## D023 zirconium trialuminide in I4/mmm, (100) facet, film thickness 10.0 Å
r2SCAN results
E_vac − EF: 4.3 eV
observed: ZrAl3 (phase not stated): work function = 3.31 eV (1400 K, approximate)

## Sr2Ag in I4/mcm, (101) facet, film thickness 15.8 Å
r2SCAN+SOC results
E_vac − EF: 2.5 eV

## Mg3AuZn2 in P4/mmm, (110) surface, 9.3 Å film
BEEF-vdW results
E_vac − EF: 4.2 eV

## TiWB2 in Amm2, (110) facet, film thickness 5.5 Å
HSE06 results
E_vac − EF: 4.5 eV